Simulation summary

CH2CNCH on Al-terminated RuAl(100) by rev-vdW-DF2 => shortest bond from adsorbate C to surface Al 2.03 Å, C-H bond length within the adsorbate 1.10 Å, C-N bond length within the adsorbate 1.28 Å, C-C bond length within the adsorbate 1.46 Å
formation of surface-bound C6H6 and O from adsorbed cyclo[CH(O)CHCHCHCHCH] on Ru(10-11) by harmonic transition-state theory on RPBE//rev-vdW-DF2 => log10 of the forward rate constant in s⁻¹ (200 °C) 8.4, log10 of the forward rate constant in s⁻¹ (300 °C) 9.3, log10 of the forward rate constant in s⁻¹ (400 °C) 9.9, log10 of the backward rate constant in s⁻¹ (300 °C, per site at unit coverages) -1.5
intermediate of the gas-phase oxidative addition Mo(CH2CHCH2)Cp(CO) + H2 → MoH2(CH2CHCH2)Cp(CO), singlet, with both the old and the new bonds by PW6B95-D3(BJ)//ωB97X-D3(BJ) (remark: not checked against measurements) => enthalpy at 298 K relative to the separated reactants -76.7 kJ/mol
wurtzite GaN doped with 16.7% Sc on the cation sites, (0001) film at +3% biaxial strain, one quasi-random Ga40Sc8N48 cell, single domain by DFT-PBEsol (remark: not checked against measurements) => piezoelectric constant e33 1.88 C/m², piezoelectric constant e31 -0.26 C/m², piezoelectric constant e15 -0.12 C/m², piezoelectric constant e31,f of a clamped film -1.04 C/m²
surface reaction CH3OH_ads → CH3O_ads + H_ads on Al3Sc(111), Al/Sc termination by rev-vdW-DF2 (remark: this method missed its lab check) => activation barrier from the adsorbed reactant 0.59 eV, energy of the transition state relative to the gas-phase reactant -0.31 eV
Ti(CH3)Cl* → TiCl* + CH3* on the Si-terminated C49-TiSi2(021) surface (a < c < b) by RPBE//rev-vdW-DF2 (remark: the barrier may be too low, as DFT didn't follow the whole path) => activation barrier from the adsorbed reactant 0.05 eV
zincblende CdS, point defect Si_i, in the growth that favours it most, with chemical potentials relative to the elements of 0 eV for Si by r2SCAN with HSE06 band edges (remark: a lower state may be missing; an unsure finite-size correction; not checked against measurements) => formation energy with Fermi level at valence band top (charge +3) -0.48 eV
ordered Hf0.5Zr0.5O2 [Pc, monoclinic], point defect N_i, polar orthorhombic phase, Hf and Zr in alternate (001) planes, charge -1, at a 3-fold site of O, C1 symmetry, local vibrational mode: the only one, mainly a stretch of O-N by RPBE at r2SCAN's lattice (remark: its lab check passed, but had no case like this) => harmonic wavenumber 905 cm-1